Compound; Symmetry; Case; Theory; Remark; Result
Cu3Au-type Mn3Ge; -; Mn-site Sn (Sn_Mn), 1 in 24; r2SCAN+rVV10; doubtful; net spin moment of the cell 68.22 μB
K2SnSeTe; P21/m; Te-site Bi (Bi_Te), 25% Bi; DFT-PBEsol; doubtful; "net spin moment of the cell 0.485 μB; largest spin moment on one atom 0.058 μB"
hexagonal LiO; P63/mmc; As substituting for O, 2.78% As; mBEEF; -; "net spin moment of the cell 1 μB; largest spin moment on one atom 0.337 μB"
4H(b)-TaSe2; -; Ta-site Ni (Ni_Ta) (site 2 of 2), 1 in 12; TM; doubtful; net spin moment of the cell 0.398 μB